Calculated properties

GaB5N4P2 (#8)
functional: rev-vdW-DF2
calculated minimum direct band gap: 1.416 eV

CdHfO3 (Pnma)
functional: PBE0
calculated minimum direct band gap: 4.918 eV

tin disulfide (SnS2) (#122), ε_biax = -3% in the (100) plane
functional: DFT (LDA)
calculated minimum direct band gap: 1.363 eV
lab value: unstrained SnS2 (CdI2 type, P-3m1): smallest direct gap 2.88 eV (single crystal, forbidden direct transitions, optical absorption)

bromine trifluoride (BrF3) (#36), uniaxial [001] strain of +1%
functional: DFT-r2SCAN
calculated minimum direct band gap: 2.955 eV